AsSbSTe2, free-standing 2D crystal
functional: MACE-MPA-0 (machine-learned potential)
remark: without LO-TO splitting
highest Γ-point phonon frequency: 220 cm⁻¹

Li3N (P6/mmm)
functional: PBEsol
remark: without LO-TO splitting
highest Γ-point phonon frequency: 682 cm⁻¹

HgZnTe2 (P3m1)
functional: r2SCAN
remark: without LO-TO splitting
highest Γ-point phonon frequency: 169 cm⁻¹

Ag2TaNbO6 (P4/m)
functional: PBE
remark: without LO-TO splitting
highest Γ-point phonon frequency: 823 cm⁻¹

Mg2CdZn2Se5 (Imm2)
functional: MACE-MPA-0 (machine-learned potential)
remark: without LO-TO splitting
highest Γ-point phonon frequency: 300 cm⁻¹

TaNbW2 (F-43m)
functional: rev-vdW-DF2
remark: without LO-TO splitting
highest Γ-point phonon frequency: 235 cm⁻¹

MgBr2, free-standing 2D crystal
functional: PBEsol
remark: without LO-TO splitting
highest Γ-point phonon frequency: 337 cm⁻¹

BaBF4I (F-43m)
functional: PBE
remark: without LO-TO splitting
highest Γ-point phonon frequency: 989 cm⁻¹

Mg2ZnO3 (C2/m), -3% (001) biaxial strain
functional: PBEsol
remark: without LO-TO splitting
highest Γ-point phonon frequency: 605 cm⁻¹

AlAg (Pm-3m)
functional: EAM (force field)
remark: without LO-TO splitting
highest Γ-point phonon frequency: 200 cm⁻¹

Al3PAs2 (P3m1)
functional: revPBE+D3(BJ)
remark: without LO-TO splitting
highest Γ-point phonon frequency: 449 cm⁻¹

PtSe2, free-standing 2D crystal, in-plane strain: -0.75%, biaxial
functional: GFN1-xTB (tight binding)
remark: without LO-TO splitting
highest Γ-point phonon frequency: 220 cm⁻¹

MgCd2SSe2 (Imm2), -3.6% (001) biaxial strain
functional: LDA
remark: doubtful; without LO-TO splitting
highest Γ-point phonon frequency: 360 cm⁻¹

ScPtSb (F-43m), using the YPtSb cell parameters
functional: r2SCAN
remark: without LO-TO splitting
highest Γ-point phonon frequency: 181 cm⁻¹

PbSiGe2 (P-4m2)
functional: r2SCAN
remark: without LO-TO splitting
highest Γ-point phonon frequency: 360 cm⁻¹

AlBNP (P3m1), +1% (0001) biaxial strain
functional: PET-OMat-S (machine-learned potential)
remark: without LO-TO splitting
highest Γ-point phonon frequency: 835 cm⁻¹